[r²SCAN+rVV10] short-circuited Mo(110)/Pca2_1-Hf0.5Zr0.5O2(001)/Mo(110) heterostructure, 8 cation planes thick, ordered alloy, bcc Mo strained to fit the film, abrupt single-domain model, polarization counted from cubic fluorite, with V in place of all the outermost cations and 1/2 O added for each outermost cation at its top interface, polarized away from the top interface, at the interface that the polarization points toward (remark: not checked against measurements; the film reconstructed here): number of contacts per unit area between film O and electrode Mo atoms = 11.4 per nm², shortest O(film)–Mo(electrode) distance = 2.09 Å, average length of interfacial contacts between O atoms of the film and Mo atoms of the electrode = 2.17 Å, number of contacts per unit area between film Hf and electrode Mo atoms = 13.9 per nm², shortest Hf(film)–Mo(electrode) distance = 2.79 Å, average length of interfacial contacts between Hf atoms of the film and Mo atoms of the electrode = 3.28 Å
[r²SCAN molecular dynamics] fluorinated monoclinic HfO2(-111), with 18.3 F per nm², after adding 3.1 HF per nm², one impact of a neutral 25 eV Ar atom, incident along the normal, aimed at a point 0.1 Å from the highest Hf atom, on a line that passes 0.82 Å from F 1.7 Å above the top and 0.10 Å from Hf at the top, slab at 0 K, depths below the host's highest atom, negative above it (remark: the total energy wasn't well conserved; one trajectory, not a mean): potential energy change ΔV at 1.2 fs along the trajectory = -0.01 eV, potential energy change ΔV at 7.1 fs along the trajectory = 0.13 eV, potential energy change ΔV at 13 fs along the trajectory = 1.59 eV, potential energy change ΔV at 20.4 fs along the trajectory = 6.99 eV, potential energy change ΔV at 29.5 fs along the trajectory = 2.04 eV, potential energy change ΔV at 39.8 fs along the trajectory = 8.07 eV
[DFT-HSE06] Ga vacancy with added 3 H near the interface of Al2O3 on GaN(0001), 0.8 Å into the GaN from interface 1, the Ga face, (0001), of GaN against Al2O3 (remark: one site in one model; includes a wider rearrangement of the stack; not checked against measurements): dissociation energy into 3 free H atoms, Fermi level at the CBM of GaN = 9.58 eV
[DFT-HSE06] β-Ga2O3 (C2/m, no. 12), gallium–calcium defect pair (Ga_i–Ca_Ga), charge +1, spin 1/2, on the Ga site with 6 O at a mean 2.00 Å, about C1 symmetry, nucleus: Ga with 4 O at 1.82 to 2.12 Å and 1 Ga at 2.47 Å, part of the defect and with the most spin (remark: this charge is never the stable one; the isotropic part lacks core polarization): ⁶⁹Ga principal hyperfine coupling constant (smallest in magnitude) = 2061 MHz, ⁶⁹Ga A-tensor eigenvalue of intermediate magnitude = 2064 MHz, ⁶⁹Ga principal hyperfine coupling constant (largest in magnitude) = 2283 MHz
[transition-state theory with Eckart tunneling on r²SCAN-D4//ωB97X-D3(BJ)] gas-phase abstraction by F from Rh(N,N'-dimethylacetamidinate)(CO)2, giving Rh(CH3NC(CH3)NCH2)(CO)2 + HF, Me-amd: N,N'-dimethylacetamidinate (remark: not checked against measurements; in ωB97M-V at 300 °C it's limited by collisions, so only an upper bound; a lower saddle may exist; overstated, as the saddle lies below the reactants): log10 of the bimolecular rate constant in cm³/(molecule·s) at 100 °C (high-pressure limit) = -9.3, log10 of the bimolecular rate constant in cm³/(molecule·s) at 200 °C (high-pressure limit) = -9.2, log10 of the bimolecular rate constant in cm³/(molecule·s) at 300 °C (high-pressure limit) = -9.2, log10 of the bimolecular rate constant in cm³/(molecule·s) at 400 °C (high-pressure limit) = -9.2
[ωB97M-V/C-PCM//B3LYP-D4 with no outer waters] aqueous equilibrium [Hg(C2O4)(H2O)3] + C2O4²⁻ ⇌ [Hg(C2O4)2(H2O)2]²⁻ + H2O, ligand, in any protonation state: oxalate (remark: the same calculation in ωB97M-V/SMD missed its lab check): log K for binding at 25 °C = 14.6
[DFT-PBEsol] Co (Fm-3m, no. 225), freestanding 4 nm thick membrane with (111) surface orientation, made, 20 atomic layers, 300 K, current along [10-1] (remark: not checked against measurements; a lower magnetic state may have been missed): ballistic electrical conductance per unit width with a rigid -0.2 eV shift of the Fermi level = 63.0 G₀/nm, ballistic electrical conductance per unit width with a rigid -0.1 eV shift of the Fermi level = 64.9 G₀/nm, ballistic electrical conductance per unit width with a rigid +0.1 eV shift of the Fermi level = 72.2 G₀/nm, ballistic electrical conductance per unit width with a rigid +0.2 eV shift of the Fermi level = 74.1 G₀/nm
[r²SCAN+rVV10] Pca2₁ ZrO2 with Ca on 6.25% and Nb on 12.5% of the cation sites, stress-free, one quasi-random Zr26Nb4Ca2O64 cell, single domain, axis 1 the long one and 3 along the polarization as counted from fluorite: frozen-ion piezoelectric stress coefficient e33 = 0.63 C/m2, internal-strain contribution to the piezoelectric constant e33 = -2.09 C/m2, clamped-ion C33 = 423 GPa
[rev-vdW-DF2] reaction Rh(EtCp)(chd)* → Rh(cyclo[C(CHCH3)CHCHCHCH])(chd)* + H* on Rh(211) precovered with 7.9 NH per nm², 1.78 nm² cell, chd: 1,3-cyclohexadiene (remark: this method missed its lab check on clean surfaces' barriers): barrier height from the adsorbed reactant to the transition state = 1.48 eV, transition-state energy relative to the gas-phase reactant = 0.44 eV
[r²SCAN on HSE06 geometries] m-ZrO2, tantalum–aluminum defect pair (Ta_Zr–Al_Zr), charge +1, spin 1/2, about C1 symmetry, nucleus: Al with 6 O at 1.85 to 2.07 Å, part of the defect, 2.07 Å from the atom with the most spin (remark: a lower, rearranged state exists; the sign means little, as η is near 1): ²⁷Al nuclear quadrupole coupling constant (NQCC) = -5.51 MHz
[LAK on r²SCAN geometries] amorphous InZnO_x (In/Zn = 1/2), O atom (bonded to 2 In and 2 Zn; 3.36 Å from the defect) (the lower in coupling of 2 such) at an O vacancy (charge +2; the missing O was bonded to 2 In and 2 Zn; nearest metals Zn at 2.3 Å, Zn at 2.3 Å, In at 2.7 Å, In at 3.0 Å and Zn at 3.0 Å) (remark: such values missed their lab check; a learned potential made the glass; the sign means little, as η is near 1): ¹⁷O quadrupole coupling C_Q (eQV_zz/h) = 1.01 MHz
[PBEsol on HSE06 geometries] hafnon (HfSiO4), substitutional nickel impurity at the hafnium site (Ni_Hf), charge 0, spin 1, about C1 symmetry, nucleus: Hf with 8 O at 2.08 to 2.29 Å, 3.28 Å from the atom with the most spin: local spin population from Voronoi analysis = 0.001 electrons
[LAK with a full core hole on r²SCAN geometries] amorphous InGaO_x (In/Ga = 1/5), O atom (neighbours Ga at 1.87 Å (which has 5 O), Ga at 1.88 Å (4 O), Ga at 1.96 Å (4 O); 2.87 Å from the defect) at an O vacancy (charge +2; the missing O was bonded to 2 In and 2 Ga; nearest metals Ga at 2.0 Å, In at 2.4 Å, In at 3.0 Å, Ga at 3.1 Å and In at 3.3 Å) (remark: such values missed their lab check; a learned potential made the glass; includes a lasting rearrangement of the glass): E_onset(with defect) − E_onset(without defect) for the same atom's O K-edge absorption = 0.59 eV, centre-of-gravity shift of the O K-edge absorption spectrum with respect to the same atom in the defect-free cell = 0.12 eV
[LAK on r²SCAN geometries] amorphous In-Ga-Zn oxide (In:Ga:Zn = 1:1:2), Ga atom (with a share of the trapped electrons; neighbours O at 1.91, 1.94 and 1.94 Å; nearest metal Ga at 2.44 Å; 1.54 Å from the defect) at an O vacancy holding one H (charge -1; as H on metal; the missing O was bonded to 2 Ga and 1 Zn; nearest metals Ga at 1.5 Å, Ga at 1.7 Å, Zn at 2.1 Å, Zn at 3.2 Å and Zn at 3.4 Å) (remark: such values missed their lab check; a learned potential made the glass; metals trap two of the electrons, and in HSE06 such forms are almost never as stable as charge +1): nuclear quadrupole coupling constant C_Q of ⁷¹Ga = -29.9 MHz, electric field gradient asymmetry parameter = 0.23
[r²SCAN+rVV10//rev-vdW-DF2] RuCl4 adsorbed on Ru/Si-terminated CsCl-type RuSi(110) precovered with 16.5 Ru per nm², 0.97 nm² cell (remark: the same calculation in rev-vdW-DF2 missed its lab check on clean surfaces; the program warned about an electronic state; an adsorbed state may be short-lived; it may split as it lands; may be bound too weakly, as this method favours another spin): adsorption energy (negative values indicate binding) = -7.88 eV, change in adsorbate binding energy from the clean surface (positive = weakened, negative = strengthened) = -3.28 eV
[r²SCAN ΔSCF] amorphous InGaO_x (In/Ga = 2/1), In atom (with a share of the trapped electrons; neighbours O at 2.15, 2.16, 2.21, 2.29 and 2.50 Å; nearest metal In at 3.01 Å; 2.0 Å from the defect) at an O vacancy (charge 0; the missing O was bonded to 3 In and 1 Ga; nearest metals In at 2.0 Å, In at 2.1 Å, In at 2.1 Å, Ga at 2.3 Å and Ga at 4.0 Å) (remark: not checked against measurements; a learned potential made the glass; it may ionize in a larger cell): ΔBE(In 3d) relative to the In mean in the defect-free film = -0.72 eV
[RPBE//r²SCAN+rVV10] amorphous Si3N4 slab bearing 4.3 NH2 and 4.3 NH per square nanometer of surface, etch step (*N)2(*NH)SiF + HF(g) + HF(g) → (*N)(*NH)SiF2 + *NH + HF(g) (HF breaking the Si-N back bond (to *N), with a second HF as the proton's relay), at the Si that starts bonded to F at 1.61, N at 1.70, N at 1.78 and N at 1.82 Å, whose 1.78 Å bond breaks, 1.16 nm² cell (remark: not checked against measurements; its edge-sharing tetrahedra may be unusually reactive; one patch of a glass that a learned potential made; one site of one small amorphous model; the surface is metastable, as it has a lower form): ΣE(isolated products) − ΣE(isolated reactants) = -0.69 eV, energy of the adsorbed products relative to the separated reactants = -1.00 eV
[r²SCAN+rVV10 on rescaled rev-vdW-DF2 geometries] O diffusing outward at the Pt(111) surface, the most weakly bound atom of an adsorbed layer of 10.6 O atoms/nm² (5 per cell), with the others left on the surface, from its most stable site up to 2.15 Å deep to that on the surface (remark: not checked against measurements; the layer reconstructs the surface, and other reconstructions may be lower): energy barrier for the entire pathway, neglecting zero-point vibrational energy = 1.06 eV
[HSE06 (partly with r²SCAN force constants) + T-matrix and Boltzmann transport] InAs, Br-on-As substitution, [defect] = 1×10²⁰ cm⁻³, q = +2, ignoring scattering from mobile carriers (remark: the same calculation in r2SCAN missed its lab check on dopants that give free carriers; the defect's scattering is probably a little low): phonon thermal conductivity at 300 K with mean free paths limited to 20 nm by boundary scattering = 2.65 W/m·K, phonon thermal conductivity at 300 K with mean free paths limited to 100 nm by boundary scattering = 4.83 W/m·K, phonon thermal conductivity at 300 K with mean free paths limited to 1000 nm by boundary scattering = 8.61 W/m·K
[rev-vdW-DF2] cyclo[CH2CH2CH2CHCH]* on D0₂₃-ZrAl3(110), Al termination (remark: this method missed its lab check): adsorption energy (negative values indicate binding) = -0.98 eV, formation energy relative to CH4(g) and H2(g) = 3.83 eV
[r²SCAN-D4/SMD//B3LYP-D4] H3O⁺-promoted acid hydrolysis of the Si–N bond at the SiF2-NH unit of the silicon nitride model ring SiF2NH(SiH2NH)3 in water, 3 further explicit waters, etchant at 1 mol/L, associative path (remark: this method missed its lab check): relative Gibbs energy of the pre-reactive complex (25 °C, separated reactants as zero) = 34.5 kJ/mol, ΔG‡(TS1) vs. separated reactants (Si–O formation, 25 °C) = 53.2 kJ/mol, relative free energy ΔG of the adduct IM1 at 25 °C (separated reactants taken as zero) = 13.0 kJ/mol, Gibbs free energy of the second intermediate (adduct) relative to the separated reactants at 25 °C = 10.3 kJ/mol, ΔG(separated reactants → Si-N cleavage TS3) at 25 °C = 24.4 kJ/mol, free energy of the product complex with respect to the isolated reactants at 25 °C = -50.9 kJ/mol
[binary-encounter-Bethe (BEB) theory on G0W0 levels//ωB97X-D3(BJ)] gaseous MgH(tBu), name: (tert-butyl)hydridomagnesium (remark: not checked against measurements): total electron-impact ionization cross section Q_ion(70 eV) = 16.0 Å², total electron-impact ionization cross section Q_ion(100 eV) = 15.1 Å², total electron-impact ionization cross section Q_ion(200 eV) = 11.5 Å², total electron-impact ionization cross section Q_ion(500 eV) = 6.53 Å², total electron-impact ionization cross section Q_ion(1000 eV) = 3.90 Å²
[optB88-vdW//rev-vdW-DF2] SiH3CH3* scission to SiH2CH3* + H* on Si-terminated PtSi (011) (axis convention b < a < c) precovered by 7.6 F nm⁻², 1.58 nm² cell (remark: the same calculation in rev-vdW-DF2 missed its lab check on clean surfaces' barriers; the layer has a lower arrangement that the search missed; the saddle has no imaginary mode on a rigid slab; the surface itself rearranges; counts from the reactant's rearranged layer; the top may be too high, as its layer is in a higher form than the reactant's; may include a further rebuilding of the surface; any barrier to entering the layer is left out): transition-state energy relative to the gas-phase reactant = 0.18 eV
[HSE06 on r²SCAN geometries] amorphous indium gallium zinc oxide with an atomic ratio of In:Ga:Zn = 1:3:6, O atom (bonded to 2 Ga and 1 Zn; 3.37 Å from the defect) at interstitial H (charge -1; as a hydroxyl; nearest metals Zn at 2.5 Å, Ga at 2.5 Å, Zn at 2.5 Å, Ga at 2.7 Å and Zn at 3.0 Å) (remark: such values missed their lab check; a learned potential made the glass; metals trap two of the electrons, and in HSE06 such forms are almost never as stable as charge +1; includes a lasting rearrangement of the glass): ¹⁷O quadrupole coupling C_Q (eQV_zz/h) = 5.82 MHz